DFT results

monoclinic ordered Ga<sub>0.125</sub>Al<sub>0.875</sub>N (space group Cm, No. 8), Cr<sub>i</sub>, ordered alloy by DFT-r2SCAN -> distance between Cr and its nearest neighbor N in the -2 charge state 1.94 Å
monoclinic Al<sub>7</sub>BN<sub>8</sub> (space group Cm, No. 8), Cr<sub>Al</sub>, alloy with ordered site occupancy, 4b crystallographic site with 4 adjacent nitrogen atoms, 1.90 Å away on average by DFT-HSE06 -> distance between Cr and its nearest neighbor N in the 0 charge state 1.91 Å, displacement of Cr from the lattice site in charge state 0 0.12 Å, distance between Cr and its nearest neighbor N in the -1 charge state 2.03 Å, displacement of Cr from the lattice site in charge state -1 0.17 Å, distance between Cr and its nearest neighbor N in the -2 charge state 2.06 Å, displacement of Cr from the lattice site in charge state -2 0.31 Å